r2SCAN run on Mn5N2 (I4/mmm) finished: net magnetization = 0.47 μ_B/atom
a learned potential, which relaxed it where DFT didn't run on SmHg2Ga2 (I4/mmm) finished: volume of the structure optimised with an ML potential alone = 21.20 Å3/atom, formation energy (MLIP relaxation, no DFT) = -0.464 eV per atom, energy above hull after MLIP-only relaxation = 14 meV atom⁻¹
PBE run on Li4Ni9B6 (C222, #21) finished: E_form = -0.30 eV per atom
r2SCAN run on FeB2 (P6/mmm) finished: E_form = -0.02 eV per atom